DFT results

- amorphous HfO2 with 6.7 OH per nm², reaction benzaldehyde → benzaldehyde* (bound by its C and its O), 1.19 nm² cell: r2SCAN+rVV10 (remark: one patch of a glass that a learned potential made) partial charge of the reacting Hf atom at the transition state from Bader analysis 2.72 e, partial charge of the reacting C atom at the transition state from Bader analysis 1.01 e
- bare (0001) face of ruthenium, reaction Hf(NMe2)4 → Hf(NMe2)3* + NMe2* (Hf(NMe2)4 = tetrakis(dimethylamido)hafnium) at a full inhibitor layer of benzotriazole (bound by benzotriazole → C6H5N3*; 1.9 per nm²), in-plane cell area 1.57 nm²: r2SCAN+rVV10 (remark: an unconfirmed saddle) partial charge of the reacting Hf atom at the transition state from Bader analysis 2.40 e, partial charge of the reacting N atom at the transition state from Bader analysis -1.10 e
- amorphous SiO2 surface bearing 4.1 OH groups per nm², reaction O-H* + O-HfCl3* → (O)2HfCl2* + HCl (later ligand exchange; following O-H* + HfCl4 → O-HfCl3* + HCl; the grafted Hf is bonded to one O and one OH of the surface), in-plane supercell area 1.45 nm²: r2SCAN+rVV10 (remark: one patch of a glass that a learned potential made) QTAIM (Bader) charge of the reacting Hf atom at the transition state 2.57 e, QTAIM (Bader) charge of the reacting Cl atom at the transition state -0.33 e
- bare Cu(111), reaction HfCl4 → HfCl3* + Cl* at a full inhibitor layer of benzotriazole (bound by benzotriazole → C6H4N3* + ½ H2; 4.7 per nm²), less one molecule per cell,, 1.48 nm² cell: r2SCAN+rVV10 (remark: the inhibitors move aside, over an unknown barrier) partial charge of the reacting Hf atom at the transition state from Bader analysis 2.27 e, partial charge of the reacting Cl atom at the transition state from Bader analysis -0.55 e